DFT results

Formula, Space group, Functional, Result
Ca6GeSn2, "P-62m, no. 189", r2SCAN shifted to the HSE06 gap, refractive index in the long-wavelength limit 4.43; high-frequency dielectric constant ε_∞ 19.6; 589 nm refractive index 4.23; Δn(λ → ∞) 1.467; 589 nm birefringence 0.270; energy at which direct absorption first reaches 1 per micrometre 0.34 eV
Ac2CaCoO6, "P21/c, no. 14", r2SCAN+U shifted to the HSE06 gap, refractive index in the long-wavelength limit 2.23; high-frequency dielectric constant ε_∞ 4.98; 589 nm refractive index 2.33; Δn(λ → ∞) 0.025; 589 nm birefringence 0.033; Abbe coefficient 14
Cl8Li5Mn, "Cmmm, no. 65", r2SCAN+U shifted to the HSE06 gap, refractive index in the long-wavelength limit 1.80; high-frequency dielectric constant ε_∞ 3.24; 589 nm refractive index 1.88; Δn(λ → ∞) 0.146; 589 nm birefringence 0.224; energy at which direct absorption first reaches 1 per micrometre 2.66 eV
FrHgCl2, I4mm, r2SCAN+rVV10 shifted to the HSE06 gap, refractive index in the long-wavelength limit 2.39; high-frequency dielectric constant ε_∞ 5.69; 589 nm refractive index 2.30; Δn(λ → ∞) 0.350; 589 nm birefringence 0.157; energy at which direct absorption first reaches 1 per micrometre 0.92 eV
NiO6PbSi2, "C2/c, no. 15", r2SCAN+U shifted to the HSE06 gap, refractive index in the long-wavelength limit 1.88; high-frequency dielectric constant ε_∞ 3.55; 589 nm refractive index 1.92; Δn(λ → ∞) 0.058; 589 nm birefringence 0.063; Abbe coefficient 42
CaO6PuSr2, "P21/c, no. 14", r2SCAN shifted to the HSE06 gap, refractive index in the long-wavelength limit 1.98; high-frequency dielectric constant ε_∞ 3.90; 589 nm refractive index 2.03; Δn(λ → ∞) 0.030; 589 nm birefringence 0.038; energy at which direct absorption first reaches 1 per micrometre 2.91 eV
AsCl6K2Na, "R-3, no. 148", r2SCAN+rVV10 shifted to the HSE06 gap, refractive index in the long-wavelength limit 1.87; high-frequency dielectric constant ε_∞ 3.50; 589 nm refractive index 1.94; Δn(λ → ∞) 0.006; 589 nm birefringence 0.003; Abbe coefficient 18
F4HgRa, "C2/c, no. 15", r2SCAN shifted to the HSE06 gap, refractive index in the long-wavelength limit 1.60; high-frequency dielectric constant ε_∞ 2.55; 589 nm refractive index 1.61; Δn(λ → ∞) 0.044; 589 nm birefringence 0.046; Abbe coefficient 52